According to HSE06 ΔSCF on r2SCAN+rVV10 geometries, a surface Ga atom (bonded to 4 O; 1.6 Å below the adsorbate-free surface's top heavy atom) beside the adsorbed product of the step O-ZnEt* + H2O → O-Zn(OH)* + C2H6 (earlier: ZnEt2 binds at O-H and loses Et as C2H6) on amorphous InGaZnO4 with 6.9 OH per nm² (coverage 0.86 per nm²) (remark: its lab check passed, but had no case like this; one small patch, and a learned potential made the glass; the surface is metastable, as it has a lower form; its calibration, in a metal, may not carry over; the product may have lower forms) has a BE(Ga 2p3/2) relative to E_vac of the surface prior to adsorption (single-line experimental calibration) of 1122.39 eV.

At the RPBE ΔSCF on r2SCAN+rVV10 geometries level, a Ga atom (bonded to 6 O) of gaseous tris(acetylacetonato)gallium (Ga(acac)3) (isolated molecule) (remark: its lab check passed, but lacked some of these elements; its calibration, in a metal, may not carry over) shows a Ga 2p3/2 core ionization energy (vacuum-level reference, calibrated using one measured peak) of 1122.35 eV.

According to r2SCAN ΔSCF on r2SCAN+rVV10 geometries, a surface Ga atom (bonded to 3 N and F; 1.8 Å below the surface's top heavy atom; one of 6 alike) of GaN(0001), with three F for every four top Ga atoms (remark: its lab check passed, but had no case like this; the slab has an unscreened polarization field; its calibration, in a metal, may not carry over) has a Ga 2p3/2 core ionization energy (vacuum-level reference, calibrated using one measured peak) of 1124.56 eV.

According to RPBE ΔSCF on r2SCAN+rVV10 geometries, a Ga atom (bonded to Cl, and to 3 Cu of the surface) of intact adsorbed GaCl on clean Cu(111) (coverage 1.14 per nm²) (remark: its lab check passed, but had no case like this; its calibration, in a metal, may not carry over) has a Ga 2p3/2 core-level binding energy relative to EF (calibrated against one experimental peak) of 1116.86 eV.